PBE gives hexagonal perovskite Ba<sub>5</sub>Nb<sub>4</sub>O<sub>15</sub> an electronic dielectric constant of 4.99.
r2SCAN with independent particles and HSE06's gap gives rock-salt rubidium fluoride (space group #225) (geometry optimized with r2SCAN) an electronic dielectric constant of 2.05. As measured, RbF (Fm-3m) has an electronic permittivity of 1.93.
r²SCAN predicts that orthorhombic BaO<sub>5</sub>Tm<sub>2</sub>Zn (space group #62) (at the r2SCAN+D4 geometry) has an electronic dielectric constant of 4.18.
r²SCAN predicts that zinc(II) oxide (ZnO) (at the r2SCAN+D4 geometry) has an electronic dielectric constant of 4.35. In the lab, it shows an electronic permittivity of 3.75 (wurtzite).